Computed values

amorphous SiO$_{2}$ surface at a coverage of 4.1 OH per nm², C atom (in C12H34N4Zr; bonded to 3 H and N; one of 4 alike) of reacted Zr(NEtMe)4 (turned into C12H34N4Zr (with H2 from the slab, on O)), adsorption density 0.69 nm⁻² | r2SCAN ΔSCF on r2SCAN+rVV10 geometries (remark: not checked against measurements; one small patch, and a learned potential made the glass; the surface is metastable, as it has a lower form; other products may be lower) | ΔBE C 1s vs. isolated Zr(NEtMe)4 molecule (C bonded to 3 H and N, 4-atom average) 0.72 eV | initial-state part of the C 1s shift (relative to C bonded to 3 H and N in gaseous Zr(NEtMe)4, a mean over 4 such atoms) 1.33 eV | final-state (screening) part of the C 1s shift (relative to C bonded to 3 H and N in gaseous Zr(NEtMe)4, a mean over 4 such atoms) -0.61 eV
Zn on Hf's site in free-standing monolayer 1T-HfS2 | rev-vdW-DF2 (remark: a lower bound, as the guest's own compounds aren't counted; not checked against measurements) | formation energy of the neutral defect (Hf-rich, Zn from hcp Zn) 5.28 eV | formation energy of the neutral defect (S-rich, Zn from hcp Zn) 0.57 eV
amorphous gallium-zinc oxide (1:1 Ga:Zn), O atom (bonded to 2 Ga and 1 Zn; to 2 Ga and 2 Zn without the defect; 1.68 Å from the defect) at an O vacancy holding one H (charge -1; as H on metal; the missing O was bonded to 1 Ga and 2 Zn; nearest metals Zn at 1.5 Å, Zn at 2.1 Å, Ga at 2.7 Å, Ga at 2.9 Å and Ga at 3.4 Å) | HSE06 on r2SCAN geometries (remark: such values missed their lab check; a learned potential made the glass; metals trap two of the electrons) | ¹⁷O quadrupolar coupling constant C_Q 4.81 MHz
MgF$_{2}$(110), ligand transfer F* + SiBr4 → Br* + SiFBr3, which hands Br to a top Mg atom (originally bonded to 5 F), 1.58 nm^2 surface supercell | rev-vdW-DF2//r2SCAN+rVV10 (remark: not checked against measurements) | ΔE of the deepest bound state found vs. the separated reactants -0.83 eV
reaction Ir(MeCp)(chd)* → Ir(cyclo[C(CH2)CHCHCHCH])(chd)* + H* on Ir(211) precovered with 5.5 H per nm², 1.82 nm² cell, chd: 1,3-cyclohexadiene | RPBE//rev-vdW-DF2 | transition-state energy referenced to the vapor-phase reactant 0.36 eV
freestanding (111)-oriented ZrO$_{2}$ thin film 5 cation layers thick, cut from the ferroelectric orthorhombic Pca2_1 phase, polar c axis, coverage of 4 H$_{2}$O per 46 Å² on each face | one-shot HSE06 on r2SCAN+rVV10 orbitals and geometries (remark: not checked against measurements; some molecules are loosely bound and turn easily; sensitive to the arrangement of H; the k-mesh can miss a band edge) | depth of the bulk conduction band minimum below the vacuum level of the negative polar face 1.57 eV
Hf interstitial in a-Ni$_{55}$W$_{45}$, atom relaxed after insertion at the largest voids, unweighted mean over sites | RPBE on r2SCAN geometries (remark: not checked against measurements; a learned potential made the glass) | E$_{sol}$ (ref. bulk Hf) -0.34 eV | solution energy at the transition state of the lowest-barrier hop (bulk Hf reference) 2.26 eV
gaseous PhPO3H2, name: phenylphosphonic acid | CCSD(T)//ωB97X-D3(BJ) (remark: not checked against measurements) | adiabatic ionization potential 9.35 eV
Pd_2 cluster on the hydroxylated ($\bar{1}$11) surface of monoclinic HfO$_{2}$ with 2.3 nm⁻² terminal OH and 2.3 nm⁻² bridging OH, lowest total energy among the structures sampled, no cluster-surface reaction | rev-vdW-DF2 (remark: the same calculation in r2SCAN+rVV10 missed its lab check) | energy per atom to break the cluster up completely into isolated adatoms on the surface -0.17 eV | detachment energy of one atom to an isolated adatom -0.34 eV | energy per atom relative to the bulk metal 1.82 eV | E$_{b}$/n relative to isolated gas-phase atoms (positive = bound) 2.20 eV
Ni$_{2}$Al$_{3}$ (P$\bar{3}$m1, no. 164), W diffusing by the vacancy mechanism, on the Ni sublattice, in a pair with one Ni vacancy | PBEsol on r2SCAN geometries (remark: not checked against measurements) | solute–vacancy binding energy (positive = attractive) 0.86 eV
Sn interstitial in a-W$_{64}$B$_{20}$N$_{16}$, atom relaxed after insertion at the largest voids, unweighted mean over sites | RPBE on r2SCAN geometries (remark: the same calculation in r2SCAN missed its lab check; a learned potential made the glass; a lower path may be missing; other atoms move most in some hops; single hops understate the barrier to diffusion) | minimum single-hop barrier 3.18 eV
amorphous indium-gallium oxide (3:1 In:Ga), Ga atom (bonded to 4 O; 2.30 Å from the defect) at an O vacancy (charge +2; the missing O was bonded to 2 In and 2 Ga; nearest metals Ga at 2.3 Å, In at 2.3 Å, Ga at 2.4 Å, In at 2.6 Å and Ga at 3.4 Å) | HSE06 on r2SCAN geometries (remark: such values missed their lab check; a learned potential made the glass; includes a lasting rearrangement of the glass) | ⁷¹Ga C_Q 29.6 MHz
Bi segregated to the coincidence interface between Cu(111) and Al-terminated wurtzite AlN(0001), A = 0.72 nm² per solute, coincidence lattice of 13:9 surface meshes, azimuthal rotation 13.9°, AlN strained by -2.2% and -2.2% | PBEsol (remark: the same calculation in r2SCAN missed its lab check; an idealized interface, with no sites tried inside the AlN; the conductor would break within itself first) | solute-induced change in the work of separation per solute atom in the Rice-Wang model, solute on the Cu side after fracture (negative = embrittling) -1.85 eV
Ge substituting for Al at the (211) twin boundary in θ-CuAl2, one solute atom per 0.74 nm² | r2SCAN (remark: not checked against measurements) | ΔE$_{seg}$ for the lowest-energy segregation site, bulk CuAl$_{2}$ substitutional reference (negative = attractive) -0.02 eV
pristine W(110), C atom (bonded to 2 C and F, and to W of the surface; one of 2 alike) of intact adsorbed hexafluorobutadiene, adsorption density 0.88 nm⁻² | RPBE ΔSCF on r2SCAN+rVV10 geometries (remark: not checked against measurements; at best metastable, as a reacted form is lower) | core-level C 1s binding-energy shift (relative to C bonded to 2 C and F in gaseous C4F6, after adding the adsorbate-free surface's work function) -3.31 eV
reaction Rh(MeCp)(chd)* → Rh(cyclo[CH2CHCHCHCHCH])(MeCp)* + H* on Rh(211) precovered with 7.9 NH per nm², 1.78 nm² cell, chd: 1,3-cyclohexadiene | r2SCAN+rVV10//rev-vdW-DF2 (remark: the same calculation in rev-vdW-DF2 missed its lab check on clean surfaces' barriers; the barrier may be too low, as DFT didn't follow the whole path; the slab's lower magnetic state isn't used) | activation barrier relative to the adsorbed reactant 1.65 eV | transition-state energy referenced to the vapor-phase reactant 0.41 eV
clean GaAs(001) with the c(4×4)β reconstruction, reaction AsH2C(CH3)3(g) → AsHC(CH3)3* + H* (dissociative adsorption) at the two atoms of one dimer (bare As and bare As), dimer in the middle position of its block, in-plane cell area 1.28 nm² | r2SCAN+rVV10 (remark: this method missed its lab check on barriers; other bonds change too) | E$_{a}$,rev 0.78 eV
reaction Co(tmeda)Cl2* → Co(CH3N(CH2)CH2CH2N(CH3)CH3)Cl2* + H* on Si-terminated CoSi2(111) precovered with 5.4 CH3 per nm², 1.49 nm² cell, tmeda: tetramethylethylenediamine | harmonic transition-state theory on optB88-vdW//rev-vdW-DF2 (remark: the same calculation in rev-vdW-DF2 missed its lab check on clean surfaces' barriers; the surface itself rearranges; may be too fast, as any rise to the separated fragments isn't counted) | decadic logarithm of the forward rate coefficient in s⁻¹ at 200 °C -0.8 | decadic logarithm of the forward rate coefficient in s⁻¹ at 300 °C 1.5 | decadic logarithm of the forward rate coefficient in s⁻¹ at 400 °C 3.2
wurtzite beryllium monoxide (P6$_{3}$mc, no. 186), F-vacancy pair (F$_\text{O}$–V$_\text{Be}$), most stable geometry for each charge state | HSE06 (remark: not checked against measurements) | V$_{rel}$ (q = 0) 2.9 Å^3 | rate of change of formation energy with (001) in-plane biaxial tensile strain at charge 0 -56 meV/% | rate of change of the formation energy with uniaxial-stress tensile strain along [100], q = 0, lowest value over orientations -38 meV/% | maximum ∂E$_{form}$/∂ε over orientations, uniaxial tension along [100] with lateral relaxation, charge state 0 -5 meV/%
germanium(II) telluride (GeTe) (R3m, no. 160), polar rhombohedral phase, tension in the [2$\bar{1}$$\bar{1}$0] direction, other stresses zero | RPBE | σ$_{true}$ (tension, ε = 1%) 0.55 GPa | σ$_{true}$ (tension, ε = 2.5%) 1.37 GPa
amorphous In-Ga-Zn-O (In:Ga:Zn = 1:3:6), O atom (of those within 4 Å) whose 1s level changes most at an O vacancy (charge +2) | LAK on r2SCAN geometries (remark: such values missed their lab check; a learned potential made the glass; some sites aren't minima in HSE06; most sites include a lasting rearrangement of the glass) | average magnitude of C_Q = e²qQ/h for ¹⁷O across 37 sites 3.31 MHz | minimum magnitude of the ¹⁷O quadrupolar coupling constant C_Q over 37 sites 1.48 MHz | ¹⁷O NMR quadrupolar coupling magnitude abs(C_Q), highest of 37 sites 5.88 MHz | SD (1σ) of abs(C_Q) for ¹⁷O over 37 sites 1.19 MHz | mean absolute ¹⁷O NQCC (C_Q) for the 4 sites with a first coordination shell of 2 Ga and 1 Zn 4.74 MHz | mean absolute ¹⁷O NQCC (C_Q) for the 3 sites with a first coordination shell of 2 Ga and 2 Zn 3.28 MHz
amorphous indium-gallium oxide (1:1 In:Ga), O atom (bonded to 2 In and 1 Ga; 3.04 Å from the defect) at an O vacancy holding one H (charge -1; as H on metal; the missing O was bonded to 1 In and 3 Ga; nearest metals In at 1.5 Å, Ga at 1.7 Å, Ga at 2.1 Å, Ga at 2.7 Å and Ga at 3.0 Å) | LAK on r2SCAN geometries (remark: such values missed their lab check; a learned potential made the glass; metals trap two of the electrons, and in HSE06 such forms are almost never as stable as charge +1; includes a lasting rearrangement of the glass) | ¹⁷O quadrupolar coupling constant C_Q 5.68 MHz
Ta(CH$_{3}$)$_{3}$Cl$_{2}$* on Al$_{3}$Ta(110) (Al-terminated) with 17.9 Ta per nm² pre-adsorbed, cell cross-section 1.4 nm^2 | rev-vdW-DF2 (remark: this method missed its lab check on clean surfaces; it may split as it lands; it binds differently on the clean surface) | ΔE$_{ads}$ relative to the clean surface (positive = weaker adsorption) -4.94 eV
clean Ge(100)-p(2×2) with buckled dimers, C atom (in C4H10N; bonded to 3 H and C; one of 2 alike) of the adsorbed product of the step SiH2(NEt2)2 → SiH2(NEt2)* + NEt2*, adsorption density 0.78 nm⁻² | PBEsol ΔSCF on r2SCAN+rVV10 geometries (remark: not checked against measurements; the product may have lower forms) | C 1s CLS referenced to C bonded to 3 H and C in the free SiH2(NEt2)2 molecule -0.60 eV
TiN (Fm-3m), A step (close-packed, with a square microfacet) on the Ti-ended (111) surface, unreconstructed, one layer high, from the vicinal (112) surface with terraces 6.9 Å wide, second lowest-energy edge termination in PBEsol at midway chemical potentials, whose least coordinated atom is Ti with 3 neighbours, with 0.33 more N atoms per period than the crystal and its terraces would have | RPBE on rescaled PBEsol geometries (remark: such dipoles came out smaller than the few measured ones) | step dipole per period along the edge (positive values lower the work function) 0.450 D
ferroelectric o-phase (Pca21) Hf$_{0.5}$Zr$_{0.5}$O$_{2}$ (001) layer between two grounded O-terminated IrO$_{2}$ (100) contacts, 8 cation planes thick, ordered alloy, rutile IrO2 strained to fit the film, abrupt single-domain model, polarization counted from cubic fluorite, with 1/2 O removed and 1/2 F added for each outermost cation at its top interface, polarized toward the top interface | spin-polarized r2SCAN+rVV10 on geometries relaxed without spin (remark: the same calculation in HSE06 missed its lab check; an electrode reconstructed; the film became distorted at an interface) | conduction-band offset from the electrode Fermi level (P away from the interface) 3.65 eV | electron Schottky barrier height with polarization pointing toward the interface 1.89 eV | hole SBH at the interface on the tail side of the polarization vector 0.95 eV | hole SBH at the interface on the head side of the polarization vector 2.71 eV
hafnium zirconate (HfZrO$_{4}$) (P$\bar{1}$, no. 2), Ca-on-Zr substitution, chemically ordered alloy | DD-RSH-CAM | (2+/+) thermodynamic transition level above the valence band edge 0.97 eV | (2+/+) thermodynamic transition level below the conduction band edge 5.56 eV | (+/0) thermodynamic transition level above the valence band edge 1.60 eV | (+/0) thermodynamic transition level below the conduction band edge 4.93 eV | (0/2-) thermodynamic transition level above the valence band edge 1.96 eV | (0/2-) thermodynamic transition level below the conduction band edge 4.57 eV
cadmium-doped wurtzite ZnO (8.33% of cation sites), (0001) growth plane, +3% biaxial strain, disorder represented by a single quasi-random Zn$_{44}$Cd$_{4}$O$_{48}$ supercell | r2SCAN+rVV10 (remark: not checked against measurements) | k$_{t}$^2 20.3 %
niobium(III) nitride (NbN) (P$\bar{6}$m2, no. 187), F interstitial migration | RPBE on rescaled r2SCAN geometries (remark: not checked against measurements) | E$_{m}$ (3D diffusion, without ZPE) 3.89 eV | activation energy for three-dimensional migration including r2SCAN zero-point energy 3.84 eV
amorphous indium-gallium oxide (2:1 In:Ga), O atom (bonded to 2 In and 1 Ga at 1.84 to 2.20 Å), quenched, defect-free, sample ID 6 | r2SCAN with semicore states (remark: such values missed their lab check; a learned potential made the glass) | ¹⁷O quadrupolar coupling constant C_Q 3.58 MHz
Mo-site-doped 2H-MoTe$_{2}$ (P63/mmc) with an atomic ratio Sn/(Mo + Sn) of 4.17% (5.4×10²⁰ cm⁻³), layered bulk, neutral dopants in a periodic supercell, undoped r2SCAN+rVV10 lattice parameters, without SOC | r2SCAN on r2SCAN+rVV10 geometries (remark: not checked against measurements) | projection of the CBM state onto Sn 0.9 % | conduction band edge spin splitting (minority minus majority) 0.078 eV
beta-gallium sesquioxide, Zn-Zn pair (Zn$_\text{Ga}$–Zn$_\text{Ga}$), most stable geometry for each charge state | HSE06 (remark: the supercell may bias an open shell's anisotropy; its two charges lie on unlike sites or axes; not checked against measurements) | (0/-1) charge transition level above the VBM at -1.5% hydrostatic volume change 1.301 eV | (0/-1) charge transition level above the VBM at +1.5% hydrostatic volume change 1.370 eV | defect level E(0/-1) − E$_{v}$, (001) biaxial strain of -2% 1.109 eV | defect level E(0/-1) − E$_{v}$, (001) biaxial strain of +2% 1.446 eV | Fermi level above E$_{V}$ at which the stable charge state changes between 0 and -1, at -1% strain under uniaxial stress along [100] 1.266 eV | Fermi level above E$_{V}$ at which the stable charge state changes between 0 and -1, at +1% strain under uniaxial stress along [100] 1.403 eV